Simulation summary

Formula & Case & Theory & Remark & Result \\
\hline
an O vacancy near the interface of amorphous Al2O3 on monolayer MoS2 & 5.3 Å into the amorphous Al2O3 from interface 2, at a site bonded to 3 Al, Fermi level at the VBM of monolayer MoS2, against O2 molecules & r2SCAN+rVV10 & one site in one model; a nearby site is lower; a lower state of another sort isn't counted; not converged with the cell's size; a lower structure may be missing; not checked against measurements & ΔEf, charge state +2 1.98 eV \\
interstitial oxygen near the interface between amorphous HfO2 and monolayer MoS2 & 0.1 Å into the monolayer MoS2 from interface 2, bonded to 3 Hf at charge +2, bonded to 3 Hf at charge -2, Fermi level at the VBM of monolayer MoS2, against O2 molecules & HISS & one site in one model; includes a wider rearrangement of the stack; the defect moves or rebonds away from this site; not checked against measurements & ΔEf, charge state +1 -0.72 eV; ΔEf, charge state 0 -0.60 eV \\
CH2CCHNCH adsorbed on Al/Cu-terminated θ-CuAl2(101) & - & RPBE//rev-vdW-DF2 & the same calculation in rev-vdW-DF2 missed its lab check & reaction energy to form it from the gases CH4, NH3 and H2 7.12 eV \\
interstitial H near the interface of amorphous HfO2 on monolayer WSe2 & 4.0 Å into the amorphous HfO2 from interface 1, bonded to 1 O at charge +1, bonded to 2 Hf at charge -1, Fermi level at the VBM of monolayer WSe2, against H2 molecules & r2SCAN+rVV10 & one site in one model; not checked against measurements & ΔEf, charge state +1 -0.34 eV; ΔEf, charge state -1 1.33 eV \\